DFT results

Q: What does DFT-PBEsol give for a (110) film of Zr₃NbPd₂ (about 10 Å thick ({110} on the underlying cubic axes))?
A: The work function is 3.95 eV.

Task: estimate the DFT (LDA) result for rhombohedral Mg₄Pt₂Ag(0001) surface (space group #166) (14.2 Å film).
Answer: work function 2.98 eV

Q: What does DFT-PBEsol give for tetragonal La₂ScAg(110) surface (space group #99) (15.1 Å film)?
A: The work function is 3.09 eV.

Q: What does DFT-PBEsol give for Mo₂GaC MAX phase(10-10) surface (space group #194) (5.3 Å film)?
A: The work function is 4.55 eV.

Q: What does r2SCAN+D3(BJ)-ATM give for rhombohedral V₂AlC(11-20) surface (space group #160) (7.2 Å film)?
A: The work function is 3.74 eV.

Task: estimate the DFT-HSE06 result for orthorhombic Cu₅In(100) surface (space group #65) (3.8 Å film).
Answer: work function 4.28 eV

Q: What does BEEF-vdW give for the (110) surface of IrAu8 (space group I4/mmm) (12.2 Å film)?
A: The work function is 5.30 eV.

Task: estimate the DFT-r2SCAN result for the (11-20) surface of HfZrSbAs (space group P-6m2) (7.7 Å film).
Answer: work function 4.09 eV

Task: estimate the DFT-PBEsol result for hexagonal Sc₃RhGa₃Si₂(10-10) surface (space group #189) (17.0 Å film).
Answer: work function 3.58 eV

Task: estimate the HSEsol result for the (11-20) surface of Ti4CP2N (space group P-3m1) (4.7 Å film).
Answer: work function 4.11 eV

Q: What does DFT-r2SCAN give for monoclinic Cu₅Ge(100) surface (space group #12) (11.4 Å film)?
A: The work function is 4.20 eV.

Q: What does DFT-PBEsol give for the (110) surface of TiNb2Sn (space group F-43m) (7.0 Å film)?
A: The work function is 4.37 eV.

Task: estimate the DFT (LDA) result for a sheet of triclinic BaRh₂F₁₂ (space group #2) (1 layer).
Answer: work function 8.65 eV

Q: What does DFT-r2SCAN give for tetragonal ordered CaSnAs₀.₅P₀.₅(110) surface (space group #99) (8.9 Å film) (remark: doubtful: the k-mesh, or the interpolation on it, may be too coarse)?
A: The work function is 3.67 eV.

Task: estimate the BEEF-vdW result for the (110) surface of Ti2MnFe (space group Fm-3m) (4.1 Å film) (remark: doubtful).
Answer: work function 4.35 eV

Q: What does DFT-PBEsol give for monoclinic Au₂Pd₃Sn₂(001) surface (space group #12) (13.0 Å film)?
A: The work function is 4.65 eV.

Q: What does DFT-r2SCAN give for tetragonal TaRh₄Al₅(110) surface (space group #123) (4.2 Å film)?
A: The work function is 4.58 eV.

Task: estimate the DFT-r2SCAN result for tetragonal Ba₂Ag(101) surface (space group #139) (11.7 Å film).
Answer: work function 2.35 eV

Q: What does r2SCAN+SOC give for hexagonal LaRhGa(11-20) surface (space group #194) (4.4 Å film)?
A: The work function is 2.96 eV.

Q: What does DFT-HSE06 give for tetragonal La₂NiAl₄Ge₂(101) surface (space group #139) (16.6 Å film)?
A: The work function is 3.48 eV.

Task: estimate the DFT-HSE06 result for hexagonal Zr₃Ti₃Ge₂Si(10-10) surface (space group #189) (18.2 Å film).
Answer: work function 3.46 eV

Task: estimate the MS0 result for tetragonal Ir₂Rh(101) surface (space group #139) (10.5 Å film).
Answer: work function 5.09 eV

Q: What does r2SCAN+rVV10 give for orthorhombic Ca₂MgNi₂(100) surface (space group #71) (6.2 Å film)?
A: The work function is 3.35 eV.

Task: estimate the DFT-r2SCAN result for tetragonal BaPd₂Ag₄(100) surface (space group #139) (10.5 Å film).
Answer: work function 3.55 eV